Computed values

Crystal & Space group & Case & Theory & Remark & Result \\
\hline
Mo3Al & Pm-3n & Cr3Si-type structure, in tension along [100], other stresses relaxed & r²SCAN & - & transverse strain (along [010], at 1% tensile strain) -0.2 %; transverse strain (along [010], at 2.5% tensile strain) -0.5 %; transverse strain (along [010], at 5% tensile strain) -1.0 %; transverse strain (along [010], at 7.5% tensile strain) -1.4 %; transverse strain (along [010], at 10% tensile strain) -1.8 %; transverse strain (along [010], at 12.5% tensile strain) -2.2 % \\
one Cl atom on free-standing monolayer h-BN with a mono-H-terminated tetravacancy (one N and its three neighbours removed, 6 terminated rim atoms) & - & transition-state structure for through-plane transport & RPBE-D3(0) on r2SCAN+rVV10 geometries & - & net spin moment 1 μB \\
Al(111) (clean surface) & - & N atom (in C6H18N3Sn; bonded to 2 C and Sn) of reacted Sn(NMe2)4 (split into C6H18N3Sn (on Al) and C2H6N (on Al)), 0.91 nm⁻² coverage & r2SCAN on r2SCAN+rVV10 geometries & other products may be lower & Bader charge of N (ground state) -1.28 e \\
rutile (TiO2) & - & Ti-site vanadium, charge -1, spin 1, about D2h symmetry, nucleus: O with 2 Ti at 1.89 to 1.92 Å and 1 V at 2.01 Å, 2.01 Å from the atom with the most spin, mean of 4 alike & DD-PBE0 on HSE06 geometries & - & isotropic ¹⁷O hyperfine coupling a 3.12 MHz; axial ¹⁷O hyperfine coupling b (A∥ = a + 2b) -1.05 MHz; quadrupole coupling eQVzz/h of ¹⁷O 1.45 MHz; net spin on the atom (in its Voronoi cell) 0.018 electrons \\
Mo(110) (clean) & - & band of the bend of CH bonded to two C and Co (the 6th highest in wavenumber of 6 such; 5 modes per cell) at the reacting site after the step CoCp(CO)2 → Co(C5H5)(CO)* + CO*, 1.1 nm² surface cell & GGA-PBEsol & not checked against measurements; the product may have lower forms & infrared intensity (per cell, field normal to the surface) 30 km/mol \\
the aqueous equilibrium [Rh(H2O)6]³⁺ + C3H2O4²⁻ ⇌ [Rh(C3H2O4)(H2O)4]⁺ + 2 H2O & - & ligand, in any protonation state: malonate & r2SCAN-D4/SMD//B3LYP-D4 with 12 explicit outer waters & the same calculation in ωB97M-V/SMD missed its lab check; the method's mean absolute error on like measurements is 2.9 log units & log10 of the binding constant at 25 °C 16.3 \\
bare W(110) & - & surface W atom (bonded to 10 W, and to N of the adsorbate; 0.1 Å above the adsorbate-free surface's top heavy atom; one of 4 alike) beside the adsorbed product of the step Ta(NMe2)5 → Ta(NMe2)4* + NMe2*, coverage 0.88 per nm² & r2SCAN ΔSCF on r2SCAN+rVV10 geometries & its lab check passed, but had no case like this; the product may have lower forms & core-level W 4f7/2 binding energy (from the Fermi level, calibrated to one measured line) 31.28 eV; core-level W 4f7/2 binding-energy shift (relative to the substrate's own line) -0.11 eV; initial-state part of the W 4f7/2 shift (relative to the substrate's own line) -0.01 eV; final-state (screening) part of the W 4f7/2 shift (relative to the substrate's own line) -0.10 eV \\
CoCl2* → CoCl* + Cl* on H-precovered Co/Si-terminated CoSi(100) (15.4 H/nm²) & - & supercell area of 1.17 nm² & RPBE//rev-vdW-DF2 & the barrier may be too high, as the path starts above the reactants' lowest state & activation barrier from the adsorbed reactant 0.63 eV; energy of the transition state relative to the gas-phase reactant -0.87 eV; energy of the transition state less that on the clean surface, both relative to the gas 1.24 eV \\
amorphous gallium-zinc oxide (5:1 Ga:Zn) & - & Ga atom (neighbours O at 1.86, 1.87, 1.92 and 1.93 Å; H at 1.74 Å; nearest metal Ga at 2.89 Å; 1.74 Å from the defect) at an O vacancy holding one H (charge 0; as H on metal; the missing O was bonded to 2 Ga and 2 Zn; nearest metals Zn at 1.8 Å, Ga at 1.9 Å, Ga at 2.0 Å, Zn at 2.2 Å and Ga at 3.3 Å) & LAK on r2SCAN geometries & a learned potential made the glass; it may ionize in a larger cell; this form is never the stable one in HSE06 & net s spin on the atom (in its PAW sphere) 0.011 electrons; net p spin on the atom (in its PAW sphere) 0.015 electrons; net d spin on the atom (in its PAW sphere) 0.005 electrons \\
a-InGaZnO4 terminated by OH at an areal density of 6.9 nm⁻² & - & band of the O-H stretch of hydrogen-bonded OH bonded to Ga and In (one mode per cell) at the reacting site before the step O-H* + WF6 → O-WF5* + HF, 1.2 nm² surface cell & GGA-PBEsol & not checked against measurements; one small patch, and a learned potential made the glass & infrared intensity (per cell, field normal to the surface) 8.9 km/mol \\
a-In–Ga–Zn–O with cation ratio In:Ga:Zn = 4:1:1 & - & O atom (bonded to 2 In, 1 Ga and 1 Zn; 2.66 Å from the defect) at interstitial H (charge +1; as a hydroxyl; nearest metals Zn at 2.4 Å, Zn at 2.5 Å, In at 2.6 Å, Ga at 2.6 Å and Ga at 2.8 Å) & r²SCAN & not checked against measurements; a learned potential made the glass; without the cell's charged background, about 0.2 eV higher per unit of positive charge; with the core hole its sign may differ & initial-state O 1s binding-energy shift (relative to its element's mean in the defect-free film) 0.44 eV; initial-state O 1s binding-energy shift (relative to the same atom without the defect) 0.14 eV \\
amorphous In-Ga oxide (In:Ga = 1:2) & - & O atom (neighbours Ga at 1.75 Å (which has 3 O), In at 2.15 Å (5 O), In at 2.26 Å (7 O); 2.79 Å from the defect) at an O vacancy (charge +2; the missing O was bonded to 2 Ga; nearest metals Ga at 2.2 Å, Ga at 2.7 Å, Ga at 2.9 Å, In at 3.4 Å and In at 3.5 Å), 1 eV broadening, energy scale calibrated to ZnO's measured peak & r2SCAN with half a core hole & such values missed their lab check; a learned potential made the glass & onset of the O K-edge absorption (where the cross-section reaches 0.25 Mb) 531.01 eV; centroid of the O K-edge absorption (over 528 to 548 eV) 538.70 eV; peak energy of the O K-edge absorption (1st of 5 peaks) 532.4 eV; peak energy of the O K-edge absorption (2nd of 5 peaks) 534.3 eV; peak energy of the O K-edge absorption (3rd of 5 peaks) 537.1 eV; peak energy of the O K-edge absorption (4th of 5 peaks) 540.2 eV \\